Calculated properties

| formula | symmetry | system | method | result |
|---|---|---|---|---|
| Au-Ag-Zn compound Au2AgZn | P4/mmm, No. 123 | at a pressure of 6 GPa | MS-B86bl | density of states within about 0.2 eV of the Fermi level 0.279 states/eV per atom; mean Fermi velocity 9.993 10⁵ m/s |
| Ag3CuAl2 | P3m1 | - | DFT-r2SCAN | bulk modulus 106 GPa |
| BeMn3S4 | Cm | - | HSEsol | volume 19.5 Å³ per atom |
| HfTa2V3C6 (hafnium tantalum vanadium carbide) | P4/mmm, No. 123 | - | HISS | density of states within about 0.4 eV of the Fermi level 0.344 states/eV per atom |